Simulation summary

Within BEEF-vdW, on RPBE's structures, the (010) surface of orthorhombic PtSi [Pnma] (slab: large) is found to have an adsorption energy ΔE$_{ads}$ of CO calculated with the BEEF-vdW functional of -0.72 eV.
Within BEEF-vdW, on RPBE's structures, the (001) surface of Pt4GaAlGe2 [Pm] (slab: large) is found to have an adsorption energy ΔE$_{ads}$ of CO calculated with the BEEF-vdW functional of -0.76 eV.
Within BEEF-vdW, on RPBE's structures, the (11-20) surface of Pt$_6$AlSn$_5$ intermetallic [P-62m] (slab: large) is found to have an adsorption energy ΔE$_{ads}$ of CO calculated with the BEEF-vdW functional of -0.71 eV.
The (001) surface of Rh$_3$InAl$_2$ intermetallic [P4/mmm] was studied in BEEF-vdW, on RPBE's structures, where its adsorption energy ΔE$_{ads}$ of CO calculated with the BEEF-vdW functional equals -0.49 eV.
Within BEEF-vdW, on RPBE's structures, the (-121) surface of Nb$_8$O$_9$N$_7$ [P1] is found to have an adsorption energy ΔE$_{ads}$ of CO calculated with the BEEF-vdW functional of -0.63 eV.
The (110) surface of titanium phosphide (TiP$_2$) [I4/mcm] (slab: large) was studied in BEEF-vdW, on RPBE's structures, where its adsorption energy ΔE$_{ads}$ of CO calculated with the BEEF-vdW functional equals -0.52 eV.